First-principles data

When a surface O atom (bonded to 3 Hf, and to Hf of the adsorbate; 2.7 Å below the adsorbate-free surface's top heavy atom) beside the adsorbed product of the step O-Hf(NEtMe)3* + H2O → O-Hf(NEtMe)2(OH)* + HNEtMe (earlier: Hf(NEtMe)4 binds at O-H and loses NEtMe as HNEtMe) on amorphous HfO2 with 6.7 OH groups/nm² (coverage 0.84 × 10¹⁴ cm⁻²) is calculated with PBEsol ΔSCF on r²SCAN+rVV10 geometries (remark: its lab check passed, but had no case like this; one small patch, and a learned potential made the glass; the product may have lower forms), the O 1s core-level binding energy (CLBE, from the surface's pre-adsorption vacuum level, aligned to one measured peak) is 535.01 eV and the O 1s BE shift from the substrate signal is 0.50 eV.